DFT results

Formula	Space group	Method	Remark	Mixing energy relative to Li2MgZrSe4 and Li2MgZrS4 in the P2/m structure [meV per atom]
Li2MgZrSe2S2	P2/m	HSE06	doubtful: it includes the strain energy of another functional's geometry	20.40